First-principles data

| crystal | space group | case | method | static frequency of the lowest optical mode at Γ at 300 K by SCPH in a learned potential [cm⁻¹] |
|---|---|---|---|---|
| MnFeO2 | I-42d | temperature: 300 | PET-OMat, anharmonic (SCPH), static frequency at 300 K, on a structure that the potential relaxed and DFT didn't | 85 |
| CsFeO2 | Pbca | temperature: 300 | PET-OMat, anharmonic (SCPH), static frequency at 300 K, on a structure that the potential relaxed and DFT didn't | 16 |
| orthorhombic Sr₃Bi₂As₂ | No. 43 | temperature: 300 | PET-OMAD, anharmonic (SCPH), static frequency at 300 K, on a structure that the potential relaxed and DFT didn't | 24 |
| rhombohedral Rb₃LiBr₄ | No. 167 | temperature: 300 | PET-MAD, anharmonic (SCPH), static frequency at 300 K, on a structure that the potential relaxed and DFT didn't | 34 |
| orthorhombic Sr₃As₄ | No. 43 | temperature: 300 | PET-OMAD, anharmonic (SCPH), static frequency at 300 K, on a structure that the potential relaxed and DFT didn't | 53 |
| antiperovskite Ca₃AuN | - | temperature: 300 | PET-MAD, anharmonic (SCPH), static frequency at 300 K, on a structure that the potential relaxed and DFT didn't | 73 |
| cubic FeO | No. 225 | temperature: 300 | PET-OMat, anharmonic (SCPH), static frequency at 300 K, on a structure that the potential relaxed and DFT didn't | 280 |